{"formula": "WNbSe2Te2", "sg": "P-6m2, hexagonal", "xc": "rev-vdW-DF2", "ΔHf [eV/atom]": -0.47}
{"formula": "Cd2SSe", "sg": "Cm", "xc": "GGA-PBEsol", "ΔHf [eV/atom]": -0.60}
{"formula": "LuAlO3", "sg": "I4/mcm, tetragonal", "xc": "SevenNet-0 (machine-learned potential)", "ΔHf [eV/atom]": -3.30}
{"formula": "MoCrSi2S2", "sg": "P2/m, monoclinic", "xc": "GGA-PBE", "remark": "not the ground state; doubtful: it includes the strain energy of another functional's geometry", "ΔHf [eV/atom]": -0.06}
{"formula": "CsAu3SbCl", "sg": "P3m1, trigonal", "xc": "r2SCAN+D3(BJ)", "remark": "doubtful: it relaxed to a cell whose proportions differ from the given one's by over 8%", "ΔHf [eV/atom]": -0.37}
{"formula": "Y2ScInN4", "sg": "R3m, rhombohedral", "xc": "DFT-LDA", "remark": "doubtful: it includes the strain energy of another functional's geometry", "ΔHf [eV/atom]": -1.58}
{"formula": "RbKGeF6", "sg": "P3m1, trigonal", "xc": "GGA-PBE", "ΔHf [eV/atom]": -2.78}
{"formula": "HfZr2VO8", "sg": "Pmm2", "xc": "r²SCAN", "remark": "doubtful: it includes the strain energy of another functional's geometry", "ΔHf [eV/atom]": -3.34}
{"formula": "In5ScN6", "sg": "P31m, trigonal", "xc": "WC", "ΔHf [eV/atom]": -0.44}
{"formula": "NbTaMo2", "sg": "Fm-3m, cubic", "xc": "PET-MAD-S 1.6 (machine-learned potential)", "ΔHf [eV/atom]": -0.15}
{"formula": "TaSi7C8", "sg": "R3m, rhombohedral", "xc": "revPBE", "remark": "doubtful: it includes the strain energy of another functional's geometry", "ΔHf [eV/atom]": -0.12}
{"formula": "Pt7Ni", "sg": "P2/m, monoclinic", "xc": "MACE-MPA-0 (machine-learned potential)", "ΔHf [eV/atom]": -0.03}